Relaxed structures from a DFT study of these cases:
- an N vacancy with added 2 F near the interface of Al2O3 on Al0.25Ga0.75N(0001)
- an N vacancy near the interface of Al2O3 on Al0.25Ga0.75N(0001)

They can include metastable forms and reference structures, such as a clean host or a free molecule. Learned potentials proposed many of the starting structures, and made any amorphous part.

A periodic cell (Al71F2Ga56H4N74O79, charge -1), relaxed in r2SCAN:
286
Lattice="11.4785 0 0 -0.4415 11.47 0 -0.3357 -0.4538 23.5157" pbc="T T T"
N 3.494 0.887 0.012
N 5.583 3.177 0.034
N 8.725 2.398 0.145
N 2.531 3.999 0.119
N 10.95 4.798 0.101
N 7.847 5.495 0.062
N 0.8 10.095 0.053
N 0.356 1.684 0.186
N 4.718 6.29 0.185
N 6.925 8.594 0.178
N 3.951 9.331 0.244
N 6.538 0.166 0.306
N 1.737 7.08 0.259
N 10.041 7.845 0.319
N 9.111 10.922 0.321
Al 5.176 1.457 0.721
Ga 2.182 2.177 0.716
Ga 10.476 3.009 0.74
Ga 7.353 3.718 0.683
Ga 2.566 10.622 0.749
Ga 4.326 4.466 0.755
Ga 1.219 5.253 0.794
Ga 9.575 6.001 0.803
Ga 6.542 6.764 0.772
Al 3.49 7.57 0.824
Ga 0.356 8.35 0.835
Al 5.669 9.836 0.848
Ga 10.952 11.341 0.795
Al 8.285 0.72 0.875
Ga 8.668 9.093 0.895
N 5.17 1.385 2.664
N 2.151 2.16 2.691
N 10.512 2.963 2.693
N 7.399 3.719 2.68
N 4.317 4.482 2.712
N 1.235 5.294 2.744
N 6.524 6.793 2.725
N 3.396 7.545 2.708
N 5.664 9.887 2.73
N 2.548 10.659 2.71
N 10.94 11.369 2.735
N 8.238 0.679 2.752
N 9.61 6.006 2.754
N 0.39 8.295 2.772
N 8.724 9.087 2.809
Al 6.503 0.174 3.332
Al 3.441 0.922 3.323
Ga 0.361 1.692 3.345
Ga 5.64 3.188 3.311
Ga 2.549 3.971 3.328
Ga 4.753 6.275 3.341
Ga 3.874 9.347 3.318
Ga 8.735 2.468 3.356
Ga 10.946 4.738 3.376
Ga 7.831 5.495 3.355
Al 1.68 7.035 3.357
Ga 10.065 7.798 3.375
Ga 6.952 8.573 3.401
Ga 0.795 10.104 3.372
Ga 9.159 10.887 3.393
N 6.522 0.163 5.229
N 3.403 0.875 5.244
N 1.66 7.019 5.248
N 0.311 1.711 5.301
N 8.785 2.461 5.314
N 5.651 3.202 5.266
N 2.548 3.966 5.277
N 10.922 4.688 5.331
N 7.81 5.53 5.305
N 4.8 6.297 5.291
N 10.025 7.823 5.32
N 6.989 8.552 5.348
N 3.849 9.355 5.256
N 0.803 10.106 5.307
N 9.168 10.831 5.343
Ga 8.279 0.667 5.941
Ga 5.188 1.419 5.876
Ga 2.092 2.189 5.916
Ga 7.42 3.72 5.926
Ga 4.325 4.493 5.886
Ga 1.219 5.24 5.939
Ga 9.604 6.012 5.923
Al 6.531 6.795 5.906
Ga 3.426 7.556 5.898
Ga 0.339 8.304 5.924
Al 8.734 9.075 5.934
Ga 5.627 9.854 5.913
Al 2.54 10.576 5.855
Ga 11.387 -0.093 5.964
Al 10.505 2.942 5.958
N 2.55 10.518 7.725
N 5.155 1.433 7.836
N 4.284 4.479 7.817
N 6.541 6.799 7.787
N 3.425 7.586 7.834
N 8.756 9.093 7.826
N -0.055 -0.053 7.915
N 8.266 0.695 7.898
N 2.083 2.209 7.913
N 10.514 2.878 7.869
N 7.448 3.679 7.874
N 1.248 5.193 7.896
N 9.618 5.993 7.859
N 0.335 8.281 7.858
N 5.574 9.865 7.854
Ga 3.386 0.839 8.258
Ga 4.762 6.292 8.412
Ga 6.961 8.613 8.445
Ga 6.474 0.182 8.544
Al 8.76 2.43 8.486
Ga 5.634 3.225 8.463
Al 2.589 3.973 8.486
Ga 10.91 4.703 8.512
Ga 7.84 5.513 8.479
Ga 1.671 7.023 8.498
Ga 10.054 7.776 8.521
Al 3.847 9.329 8.465
Ga 0.79 10.057 8.529
Ga 9.191 10.882 8.516
Al 0.365 1.675 8.579
F 3.07 0.157 10.073
N 4.791 6.295 10.313
N 3.862 9.319 10.339
N 8.811 2.446 10.372
N 5.652 3.314 10.382
N 2.675 4.076 10.372
N 7.819 5.539 10.42
N 1.659 6.995 10.441
N 6.937 8.716 10.373
N 6.336 0.245 10.491
N 0.431 1.697 10.523
N 10.87 4.678 10.48
N 10.031 7.74 10.462
N 0.73 9.975 10.456
N 9.188 10.913 10.46
Ga 7.443 3.715 10.928
Ga 1.222 5.199 10.891
Al 4.426 4.605 10.971
Ga 6.505 6.877 10.966
Ga 3.46 7.542 11.04
Ga 8.745 9.119 11.002
Al 5.548 9.902 10.966
Ga 8.202 0.683 11.079
Ga 4.894 1.657 11.115
Ga 2.335 2.28 11.141
Al 10.52 2.904 11.058
Ga -0.042 -0.165 11.159
Ga 9.537 6 11.186
Ga 0.326 8.214 11.181
Al 2.438 10.218 11.267
F 2.151 8.815 12.295
H 8.231 0.662 12.615
O 4.841 4.737 12.719
O 1.137 5.037 12.732
O 6.637 7.327 12.736
O 5.316 9.825 12.709
O 7.426 3.396 12.778
O 3.982 7.255 12.794
O 9.047 9.003 12.835
O 10.458 2.978 12.892
O 2.672 11.105 12.889
O 4.843 2.068 13.036
O 9.01 6.102 13.025
O -0.194 10.756 12.978
O 1.925 2.533 13.063
O 0.05 7.827 13.096
Al 5.798 3.45 13.622
Al 8.176 7.658 13.567
Al 0.552 3.596 13.696
Al 5.292 8.194 13.688
Al 8.837 2.864 13.758
Al 0.812 6.403 13.807
Al 4.218 10.723 13.79
Al 4.004 5.858 13.902
Al 10.583 9.252 13.903
Al 3.366 2.282 14.056
Al 1.621 -0.202 14.185
O 8.69 1.303 14.638
O -0.37 5.381 14.649
O 2.374 6.191 14.694
Al 9.322 5.709 14.809
O 6.948 8.55 14.775
O 4.196 9.275 14.824
O 5.551 0.342 14.855
O 4.094 3.811 14.858
O 0.415 0.865 15.035
O 5.104 6.72 14.976
O 9.535 7.596 15.022
O 3.072 0.848 15.106
O 6.646 2.938 15.14
O 9.037 3.949 15.089
O 0.811 9.75 15.129
O 9.493 10.202 15.117
Al 10.162 0.459 15.276
Al 7.035 1.094 15.439
O 0.866 3.397 15.442
O 7.526 5.841 15.558
Al 8.009 9.536 15.835
Al 6.507 7.229 16.028
Al 7.503 4.143 16.219
Al 4.501 0.777 16.361
Al -0.124 4.756 16.362
O 7.301 11.021 16.412
Al 0.564 1.951 16.549
Al 2.325 6.377 16.454
Al 4.02 9.038 16.524
Al 4.367 3.96 16.613
O 10.326 1.273 16.809
O 2.497 8.125 16.759
Al 1.001 9.178 16.768
O 9.738 5.702 16.862
Al 9.637 7.487 16.915
O 0.73 6.131 16.973
O 7.98 8.194 17.019
O 6.152 1.334 17.052
O 3.86 2.347 17.131
O 5.299 7.971 17.228
O 5.945 4.473 17.282
O 3.275 5.182 17.346
O 10.821 8.79 17.288
O 3.945 10.666 17.29
O -0.223 3.415 17.572
O 8.488 3.701 17.7
Al 7.177 0.289 17.931
O 1.532 1.351 17.99
Al 9.619 2.388 17.967
O 1.579 9.841 18.373
Al 9.081 5.255 18.575
O 8.489 1.113 18.667
Al 3.28 2.263 18.798
O 9.735 7.151 18.887
Al 5.062 7.597 18.943
Al 10.283 9.213 18.967
Al 1.526 -0.055 19.102
Al 5.896 4.566 19.098
O 5.906 10.702 19.08
O 2.108 3.608 19.218
O 8.691 10.03 19.218
Al 4.086 10.584 19.198
O -0.625 10.934 19.174
Al 0.282 3.368 19.343
Al 2.921 5.245 19.257
O 3.745 8.747 19.285
O 4.651 5.94 19.359
O 1.696 6.586 19.396
O 3.412 0.551 19.463
O 10.564 2.063 19.501
O 4.793 3.202 19.549
O 10.644 4.852 19.523
Al 1.95 8.392 19.524
Al 9.851 0.392 19.567
O 7.541 5.141 19.597
Al -0.168 6.592 19.69
Al 7.113 9.596 19.707
O 6.5 8.005 19.802
O 0.129 8.454 19.954
O 1.583 -0.321 21.018
O 6.713 1.988 21.219
O 0.548 3.525 21.224
O 3.036 5.044 21.185
O 3.99 10.55 21.189
O 9.295 0.528 21.294
O 2.05 8.613 21.348
O 3.405 2.209 21.438
Al 5.226 2.848 21.419
O 5.8 4.677 21.417
Al 3.187 0.387 21.545
O 8.933 3.766 21.472
Al 7.596 5.05 21.522
O 10.831 6.304 21.461
O 7.227 9.679 21.484
O 8.021 6.848 21.608
O 4.825 7.571 21.601
O 10.018 9.203 21.619
Al 0.472 9.532 21.618
Al 10.593 4.475 21.694
Al 6.625 7.995 21.748
Al 8.334 2.037 21.763
Al 2.239 3.557 21.754
Al 4.472 5.82 21.827
Al 3.675 8.937 21.892
Al 9.632 7.466 22.008
Al 8.739 10.394 22.018
H 0.016 1.21 22.68
H 6.231 -0.302 22.795
H 1.361 6.643 22.754

A periodic cell (Al71F2Ga56H4N74O79, net moment 1 μB), relaxed in r2SCAN:
286
Lattice="11.4785 0 0 -0.4415 11.47 0 -0.3357 -0.4538 23.5157" pbc="T T T"
N 3.49 0.887 0.014
N 5.575 3.178 0.037
N 8.721 2.399 0.148
N 2.528 4 0.12
N 10.945 4.798 0.106
N 7.84 5.496 0.066
N 0.798 10.092 0.059
N 0.354 1.684 0.191
N 4.709 6.29 0.201
N 6.918 8.592 0.182
N 6.534 0.165 0.311
N 1.733 7.081 0.27
N 10.036 7.845 0.327
N 3.945 9.329 0.251
N 9.108 10.921 0.327
Al 5.172 1.457 0.722
Ga 2.179 2.179 0.716
Ga 10.473 3.009 0.74
Ga 7.348 3.72 0.682
Ga 4.32 4.465 0.761
Ga 1.215 5.255 0.795
Ga 9.568 6 0.805
Ga 6.537 6.763 0.776
Al 3.483 7.572 0.837
Ga 0.352 8.351 0.843
Ga 2.562 10.623 0.753
Ga 10.951 11.34 0.797
Al 8.281 0.721 0.874
Ga 8.662 9.092 0.897
Al 5.664 9.836 0.851
N 5.171 1.391 2.671
N 2.152 2.166 2.696
N 10.513 2.969 2.696
N 7.398 3.725 2.682
N 4.314 4.488 2.72
N 1.236 5.301 2.749
N 6.522 6.797 2.732
N 3.395 7.554 2.723
N 5.662 9.89 2.738
N 2.551 10.666 2.718
N 10.945 11.372 2.741
N 8.239 0.683 2.753
N 9.609 6.012 2.758
N 0.391 8.303 2.783
N 8.722 9.09 2.812
Al 6.505 0.179 3.328
Al 3.442 0.929 3.327
Ga 0.361 1.698 3.34
Ga 8.734 2.474 3.347
Ga 5.639 3.195 3.308
Ga 2.546 3.976 3.33
Ga 4.752 6.28 3.344
Ga 3.872 9.357 3.33
Ga 10.947 4.745 3.372
Ga 7.831 5.501 3.352
Al 1.68 7.042 3.364
Ga 10.067 7.804 3.373
Ga 6.951 8.576 3.4
Ga 0.802 10.111 3.38
Ga 9.161 10.89 3.385
N 6.532 0.169 5.23
N 3.411 0.89 5.257
N 0.314 1.723 5.302
N 8.787 2.472 5.309
N 5.653 3.215 5.269
N 2.547 3.974 5.285
N 10.926 4.702 5.331
N 7.815 5.541 5.307
N 4.8 6.306 5.3
N 1.666 7.03 5.26
N 10.036 7.835 5.323
N 3.85 9.372 5.279
N 0.822 10.121 5.324
N 9.176 10.836 5.338
N 6.994 8.557 5.351
Ga -0.087 -0.082 5.95
Ga 8.294 0.676 5.921
Ga 5.203 1.429 5.865
Ga 2.092 2.198 5.915
Al 10.506 2.957 5.944
Ga 7.424 3.734 5.913
Ga 4.323 4.503 5.883
Ga 1.22 5.251 5.939
Ga 9.609 6.026 5.917
Al 6.534 6.801 5.903
Ga 3.432 7.568 5.903
Ga 0.347 8.32 5.925
Al 8.741 9.082 5.926
Ga 5.639 9.86 5.908
Al 2.553 10.601 5.881
N 5.192 1.442 7.833
N 4.276 4.482 7.824
N 6.542 6.802 7.789
N 3.44 7.607 7.848
N 8.767 9.096 7.821
N 2.579 10.573 7.783
N -0.049 -0.04 7.903
N 8.294 0.704 7.884
N 2.078 2.214 7.931
N 10.508 2.902 7.854
N 7.448 3.698 7.869
N 1.253 5.21 7.905
N 9.624 6.016 7.859
N 0.356 8.315 7.867
N 5.597 9.871 7.857
Ga 3.421 0.891 8.272
Ga 5.638 3.238 8.429
Ga 4.767 6.292 8.413
Ga 6.979 8.609 8.437
Ga 6.522 0.178 8.501
Al 8.759 2.447 8.465
Al 2.579 3.977 8.488
Ga 10.909 4.72 8.502
Ga 7.85 5.527 8.469
Ga 1.681 7.043 8.492
Ga 10.075 7.795 8.518
Al 3.872 9.35 8.471
Ga 0.809 10.097 8.518
Ga 9.21 10.88 8.496
Al 0.334 1.69 8.557
F 3.712 0.473 10.264
N 4.792 6.252 10.322
N 3.9 9.344 10.346
N 8.773 2.466 10.35
N 5.604 3.257 10.369
N 2.642 4.036 10.388
N 7.823 5.538 10.419
N 1.683 7.016 10.438
N 6.964 8.688 10.368
N 0.844 10.089 10.442
N 9.237 10.884 10.442
N 6.488 0.191 10.476
N 0.286 1.713 10.5
N 10.861 4.701 10.471
N 10.083 7.768 10.464
Ga 7.422 3.73 10.923
Ga 1.207 5.228 10.888
Al 4.381 4.56 10.99
Ga 6.507 6.861 10.97
Ga 3.487 7.55 11.002
Ga 8.769 9.106 11.005
Al 5.608 9.871 10.973
Ga 8.324 0.674 11.07
Ga 5.284 1.54 11.115
Al 10.445 2.951 11.062
Ga -0.028 -0.159 11.169
Ga 2.043 2.321 11.175
Ga 9.551 6.025 11.188
Ga 0.384 8.271 11.189
Al 2.516 10.251 11.306
F 2.143 8.843 12.296
H 8.329 0.684 12.603
O 4.761 4.724 12.747
O 1.117 5.033 12.717
O 6.654 7.335 12.732
O 5.355 9.875 12.715
O 7.332 3.345 12.753
O 4.026 7.35 12.757
O 9.057 8.998 12.836
O 4.756 2.019 12.861
O 10.386 3.001 12.886
O 2.705 11.127 12.894
O 9.01 6.092 13.019
O -0.184 10.737 12.975
O 1.824 2.521 13.093
O 0.059 7.821 13.087
Al 5.699 3.395 13.648
Al 8.194 7.651 13.572
Al 0.467 3.638 13.731
Al 5.347 8.241 13.693
Al 8.756 2.848 13.764
Al 4.008 5.972 13.834
Al 0.803 6.393 13.803
Al 4.228 10.731 13.809
Al 10.585 9.23 13.928
Al 3.304 2.169 13.998
Al 1.592 -0.233 14.219
O 8.669 1.277 14.636
O -0.374 5.327 14.618
O 2.398 6.183 14.645
O 5.521 0.409 14.831
O 4.145 3.562 14.847
Al 9.318 5.69 14.813
O 6.959 8.551 14.771
O 4.235 9.291 14.833
O 5.11 6.734 14.955
O 9.556 7.579 15.012
O 0.397 0.833 15.062
O 3.036 0.777 15.104
O 6.677 2.911 15.104
O 9.015 3.939 15.078
O 0.779 9.7 15.121
O 9.48 10.194 15.126
Al 10.141 0.452 15.289
Al 7.028 1.087 15.455
O 0.842 3.379 15.459
O 7.522 5.836 15.559
Al 8.002 9.537 15.852
Al 6.512 7.226 16.031
Al 7.488 4.131 16.209
Al 4.476 0.774 16.375
Al -0.122 4.748 16.371
Al 2.348 6.368 16.416
O 7.265 11.011 16.417
Al 4.028 9.037 16.532
Al 0.542 1.939 16.572
Al 4.34 3.884 16.597
O 2.512 8.116 16.728
O 10.295 1.283 16.812
O 9.746 5.687 16.847
Al 0.993 9.138 16.769
O 0.731 6.167 16.877
Al 9.641 7.472 16.916
O 7.981 8.176 17.006
O 6.135 1.337 17.052
O 3.818 2.299 17.165
O 5.92 4.426 17.249
O 5.304 7.963 17.224
O 3.256 5.136 17.296
O 10.808 8.782 17.292
O 3.943 10.661 17.292
O -0.231 3.416 17.588
O 8.473 3.703 17.694
Al 7.151 0.289 17.944
O 1.496 1.337 18.011
Al 9.597 2.389 17.98
O 1.566 9.818 18.366
Al 9.071 5.25 18.575
O 8.469 1.108 18.672
Al 3.274 2.25 18.841
O 9.724 7.13 18.877
Al 5.056 7.587 18.942
Al 10.271 9.208 18.97
Al 1.512 -0.075 19.106
Al 5.883 4.552 19.069
O 5.89 10.697 19.09
O 2.099 3.602 19.224
Al 2.911 5.234 19.245
O 8.674 10.02 19.209
Al 4.074 10.569 19.21
O -0.641 10.923 19.183
O 4.637 5.924 19.314
O 3.733 8.732 19.274
Al 0.27 3.356 19.355
O 1.674 6.571 19.362
O 3.396 0.53 19.472
O 10.541 2.06 19.51
O 10.631 4.846 19.529
Al 1.937 8.375 19.526
Al 9.836 0.385 19.57
O 4.79 3.193 19.551
O 7.519 5.135 19.585
Al -0.186 6.584 19.704
Al 7.1 9.594 19.716
O 6.488 8.002 19.804
O 0.114 8.44 19.956
O 1.574 -0.339 21.022
O 6.704 1.985 21.225
O 0.537 3.519 21.23
O 3.028 5.047 21.18
O 3.977 10.533 21.193
O 9.282 0.52 21.297
O 2.039 8.59 21.349
O 3.393 2.204 21.427
Al 5.221 2.85 21.423
O 5.785 4.679 21.426
Al 3.176 0.377 21.547
O 8.92 3.766 21.473
Al 7.581 5.047 21.518
O 10.821 6.299 21.47
O 7.221 9.672 21.49
O 8.013 6.843 21.607
O 4.814 7.559 21.599
O 10.01 9.197 21.622
Al 0.463 9.52 21.624
Al 10.581 4.47 21.7
Al 8.326 2.034 21.765
Al 2.23 3.558 21.753
Al 4.459 5.814 21.847
Al 6.615 7.988 21.751
Al 3.663 8.923 21.899
Al 9.621 7.462 22.017
Al 8.732 10.389 22.025
H 0.014 1.209 22.685
H 6.225 -0.304 22.801
H 1.36 6.648 22.765

A periodic cell (Al71F2Ga56H4N74O79, charge -2, net moment 1 μB), relaxed in r2SCAN:
286
Lattice="11.4785 0 0 -0.4415 11.47 0 -0.3357 -0.4538 23.5157" pbc="T T T"
N 3.498 0.885 0.004
N 5.582 3.177 0.019
N 0.801 10.094 0.046
N 8.724 2.398 0.139
N 2.531 3.998 0.115
N 10.951 4.8 0.1
N 7.847 5.495 0.053
N 0.357 1.685 0.18
N 4.718 6.29 0.181
N 6.924 8.596 0.173
N 3.953 9.331 0.243
N 6.538 0.166 0.303
N 1.74 7.08 0.256
N 10.041 7.847 0.316
N 9.111 10.924 0.319
Al 5.176 1.458 0.718
Ga 2.182 2.176 0.717
Ga 10.477 3.009 0.74
Ga 7.353 3.719 0.684
Ga 4.325 4.465 0.755
Ga 1.221 5.254 0.796
Ga 9.574 6.002 0.805
Ga 6.542 6.764 0.772
Al 3.489 7.57 0.825
Ga 0.358 8.351 0.836
Al 5.67 9.837 0.849
Ga 2.565 10.623 0.75
Ga 10.955 11.343 0.795
Al 8.284 0.721 0.875
Ga 8.668 9.094 0.897
N 5.17 1.386 2.661
N 2.152 2.16 2.691
N 10.512 2.964 2.693
N 7.398 3.72 2.678
N 4.317 4.483 2.71
N 1.235 5.296 2.745
N 6.523 6.794 2.724
N 3.395 7.546 2.708
N 5.664 9.888 2.73
N 2.548 10.66 2.71
N 10.94 11.369 2.735
N 8.236 0.68 2.751
N 9.608 6.007 2.755
N 0.39 8.295 2.773
N 8.723 9.088 2.81
Al 6.502 0.175 3.332
Al 3.442 0.922 3.324
Ga 0.36 1.692 3.347
Ga 5.639 3.189 3.312
Ga 2.548 3.97 3.33
Ga 4.752 6.274 3.343
Ga 3.873 9.348 3.321
Ga 8.735 2.469 3.358
Ga 10.945 4.737 3.377
Ga 7.829 5.495 3.358
Al 1.68 7.036 3.36
Ga 10.065 7.799 3.378
Ga 6.952 8.573 3.403
Ga 0.794 10.105 3.373
Ga 9.158 10.888 3.396
N 6.523 0.162 5.23
N 3.404 0.873 5.246
N 0.31 1.711 5.307
N 8.786 2.46 5.319
N 5.651 3.201 5.27
N 2.549 3.966 5.282
N 10.922 4.687 5.336
N 7.809 5.53 5.31
N 4.801 6.298 5.296
N 1.66 7.019 5.251
N 10.024 7.824 5.325
N 3.849 9.355 5.261
N 0.803 10.106 5.311
N 9.166 10.829 5.349
N 6.989 8.551 5.353
Ga 8.279 0.667 5.944
Ga 5.188 1.418 5.877
Ga 2.092 2.189 5.917
Ga 7.42 3.719 5.928
Ga 4.326 4.493 5.888
Ga 1.219 5.239 5.941
Ga 9.604 6.011 5.925
Al 6.531 6.795 5.909
Ga 3.425 7.556 5.901
Ga 0.338 8.305 5.926
Al 8.733 9.075 5.937
Ga 5.627 9.854 5.915
Al 2.54 10.575 5.856
Ga 11.386 -0.093 5.966
Al 10.505 2.941 5.961
N 2.549 10.517 7.73
N 5.154 1.434 7.842
N 4.283 4.479 7.823
N 6.54 6.8 7.792
N 3.424 7.587 7.84
N 8.755 9.093 7.832
N -0.056 -0.053 7.923
N 8.263 0.694 7.905
N 2.082 2.21 7.921
N 10.512 2.877 7.875
N 7.448 3.679 7.882
N 1.249 5.193 7.903
N 9.618 5.993 7.865
N 0.334 8.281 7.864
N 5.572 9.866 7.86
Ga 3.384 0.839 8.258
Ga 4.761 6.292 8.413
Ga 6.96 8.614 8.446
Ga 6.472 0.182 8.546
Al 8.759 2.428 8.488
Ga 5.633 3.225 8.464
Al 2.588 3.973 8.488
Ga 10.91 4.702 8.513
Ga 7.84 5.513 8.479
Ga 1.67 7.023 8.5
Ga 10.053 7.776 8.522
Al 3.845 9.329 8.467
Ga 0.789 10.057 8.53
Ga 9.19 10.883 8.518
Al 0.365 1.675 8.58
F 3.077 0.15 10.081
N 4.791 6.295 10.316
N 3.862 9.316 10.344
N 8.811 2.444 10.377
N 5.652 3.313 10.388
N 2.676 4.078 10.377
N 7.819 5.539 10.425
N 1.659 6.994 10.447
N 6.936 8.716 10.377
N 6.332 0.245 10.498
N 0.433 1.696 10.529
N 10.869 4.676 10.486
N 10.03 7.739 10.467
N 0.73 9.974 10.461
N 9.188 10.913 10.466
Ga 7.443 3.714 10.927
Ga 1.221 5.197 10.891
Al 4.426 4.605 10.971
Ga 6.505 6.877 10.965
Ga 3.459 7.54 11.041
Ga 8.744 9.119 11.002
Al 5.547 9.901 10.967
Ga 8.199 0.682 11.08
Ga 4.892 1.656 11.114
Ga 2.34 2.278 11.138
Al 10.521 2.901 11.058
Ga -0.042 -0.165 11.159
Ga 9.537 5.998 11.188
Ga 0.324 8.213 11.18
Al 2.437 10.216 11.27
F 2.151 8.817 12.304
H 8.221 0.66 12.617
O 4.84 4.736 12.722
O 1.139 5.034 12.735
O 6.634 7.325 12.738
O 5.316 9.824 12.712
O 7.427 3.396 12.78
O 3.98 7.254 12.798
O 9.045 9.003 12.838
O 10.459 2.975 12.895
O 2.673 11.104 12.895
O 4.843 2.067 13.04
O 9.006 6.102 13.031
O -0.194 10.754 12.982
O 1.928 2.53 13.065
O 0.05 7.827 13.102
Al 5.799 3.45 13.621
Al 8.174 7.657 13.566
Al 0.555 3.591 13.692
Al 5.29 8.192 13.688
Al 8.837 2.864 13.757
Al 0.811 6.401 13.807
Al 4.219 10.72 13.792
Al 4.003 5.857 13.903
Al 10.58 9.251 13.901
Al 3.368 2.283 14.058
Al 1.622 -0.202 14.183
O 8.689 1.304 14.638
O -0.374 5.383 14.65
O 2.373 6.191 14.694
Al 9.319 5.71 14.813
O 6.946 8.549 14.776
O 4.196 9.273 14.827
O 5.551 0.34 14.856
O 4.092 3.812 14.861
O 0.415 0.867 15.03
O 5.103 6.719 14.977
O 9.533 7.599 15.025
O 3.072 0.851 15.109
O 6.643 2.937 15.142
O 9.034 3.949 15.089
O 0.814 9.754 15.132
O 9.493 10.203 15.117
Al 10.163 0.46 15.271
Al 7.034 1.094 15.438
O 0.868 3.398 15.439
O 7.524 5.84 15.561
Al 8.011 9.534 15.835
Al 6.506 7.229 16.029
Al 7.5 4.142 16.221
Al 4.5 0.777 16.363
Al -0.124 4.756 16.359
O 7.3 11.019 16.407
Al 0.565 1.95 16.547
Al 2.323 6.377 16.454
Al 4.019 9.038 16.527
Al 4.367 3.96 16.616
O 10.326 1.273 16.803
O 2.495 8.124 16.756
Al 1.001 9.18 16.769
O 9.736 5.702 16.858
Al 9.637 7.488 16.918
O 0.729 6.13 16.971
O 7.978 8.193 17.017
O 6.154 1.332 17.051
O 3.862 2.346 17.134
O 5.3 7.971 17.226
O 5.946 4.47 17.285
O 3.275 5.183 17.342
O 10.82 8.792 17.286
O 3.947 10.666 17.288
O -0.223 3.413 17.566
O 8.49 3.7 17.697
Al 7.179 0.286 17.929
O 1.528 1.345 17.981
Al 9.621 2.388 17.963
O 1.58 9.842 18.369
Al 9.082 5.255 18.572
O 8.492 1.113 18.659
Al 3.289 2.266 18.805
O 9.736 7.155 18.88
Al 5.063 7.598 18.943
Al 10.283 9.212 18.968
Al 1.527 -0.055 19.099
Al 5.897 4.569 19.106
O 5.908 10.701 19.077
O 2.107 3.61 19.203
O 8.688 10.031 19.201
Al 4.087 10.584 19.2
O -0.625 10.933 19.171
Al 0.282 3.373 19.339
Al 2.922 5.244 19.256
O 4.651 5.941 19.349
O 3.745 8.747 19.27
O 1.699 6.587 19.39
O 3.415 0.551 19.453
O 10.567 2.063 19.495
O 4.792 3.203 19.546
O 10.647 4.857 19.505
Al 1.952 8.392 19.522
Al 9.852 0.392 19.563
O 7.545 5.144 19.591
Al -0.167 6.592 19.686
Al 7.116 9.597 19.705
O 6.503 8.006 19.796
O 0.132 8.452 19.947
O 1.587 -0.323 21.008
O 6.717 1.993 21.204
O 0.549 3.534 21.214
O 3.04 5.04 21.176
O 3.989 10.547 21.18
O 9.292 0.526 21.285
O 2.053 8.614 21.341
O 3.4 2.208 21.424
Al 5.228 2.847 21.425
O 5.802 4.68 21.401
Al 3.186 0.387 21.547
O 8.937 3.767 21.463
Al 7.599 5.053 21.524
O 10.828 6.303 21.453
O 7.231 9.68 21.479
O 8.023 6.851 21.601
O 4.824 7.571 21.589
O 10.017 9.204 21.604
Al 0.474 9.532 21.618
Al 10.594 4.476 21.704
Al 6.626 7.996 21.75
Al 8.334 2.038 21.762
Al 2.237 3.557 21.756
Al 4.472 5.821 21.828
Al 3.676 8.937 21.895
Al 9.632 7.467 22.007
Al 8.741 10.396 22.02
H 0.018 1.21 22.673
H 6.231 -0.303 22.793
H 1.364 6.643 22.75
